r2SCAN run on Sr4Bi3 (I-43d) finished: ΔEf = -1.09 eV per atom